Simulation summary

DFT (r2SCAN) run on N interstitial at the (101) twin boundary in MnP-type NiSi, ground-state interstitial site, Γ = 1/1.01 atoms/nm² (remark: not checked against measurements) finished: segregation energy from an interstitial site in bulk NiSi (negative if bound) = -1.10 eV